free-standing (011) slab of monoclinic (P21/c) HfO₂ with 8 cation layers, 1 × 3 O removed and 1 × 2 N added per 37 Å² of each surface; PBEsol on r²SCAN+rVV10 geometries (remark: not checked against measurements); surface energy per unit area (mean of both faces, relative to the crystal and free NH3 and H2O at 0 K): 3.62 J m⁻²; energy with respect to the bulk monoclinic (P21/c) phase and isolated NH₃ and H₂O molecules at 0 K: 1054.1 meV per cation; ΔE_rxn for the bare film reacting with NH₃ to release H₂O, per 3 O exchanged for 2 N (negative = exothermic): 4.631 eV; absolute electrostatic potential energy difference between the vacuum regions on either side of the slab: 0.00 eV